{"compound": "Sc2Zn2Ge3", "space_group": "C2/m", "method": "DFT-r2SCAN", "Ge 4p orbital occupancy per atom": 3.5, "band center ε_4p − EF of occupied Ge states [eV]": -2.55}
{"compound": "Sc2HfFe", "space_group": "Pnma", "method": "DFT-r2SCAN", "antiferromagnetic ordering temperature [K]": 158, "T_ord (mean field) [K]": 210, "Weiss constant θ [K]": -62, "spin-wave bandwidth [meV]": 86, "maximum magnon velocity [km s⁻¹]": 31, "lowest magnon velocity [km s⁻¹]": 13}
{"compound": "tetragonal Pt9 Sb1 Sn2", "space_group": "#123", "method": "DFT-r2SCAN", "formation energy from the elements [eV per atom]": -0.30}
{"compound": "tetragonal Co1 Ir6 Ti1", "space_group": "#123", "method": "DFT-r2SCAN", "average Bader charge of Ti [e]": 1.63, "average Bader charge of Co [e]": 0.66, "average Bader charge of Ir [e]": -0.38}
{"compound": "hexagonal In1 Mg3", "space_group": "#194", "method": "DFT-r2SCAN", "imaginary part of the interband dielectric function at 0.5 eV": 110, "imaginary part of the interband dielectric function at 0.75 eV": 79, "imaginary part of the interband dielectric function at 1 eV": 48, "imaginary part of the interband dielectric function at 1.25 eV": 62, "imaginary part of the interband dielectric function at 1.5 eV": 33, "imaginary part of the interband dielectric function at 2 eV": 21}
{"compound": "tetragonal B2 Hf1 Ir5 Sc2", "space_group": "#127", "method": "DFT-r2SCAN", "electronic density of states at the Fermi level N(EF) [per eV per atom]": 0.20}
{"compound": "orthorhombic Ge4 Pd4 Tm3", "space_group": "#71", "method": "DFT-r2SCAN", "real dielectric function ε1(633 nm)": 7.0, "imaginary part of the dielectric function at 633 nm": 16}
{"compound": "orthorhombic As1 Be1 P1 Sn1", "space_group": "#24", "method": "DFT-r2SCAN", "mean Bader basin volume V_Bader of Be [Å3]": 2.5, "mean Bader basin volume V_Bader of Sn [Å3]": 22.5, "mean Bader basin volume V_Bader of As [Å3]": 30.0, "mean Bader basin volume V_Bader of P [Å3]": 29.0}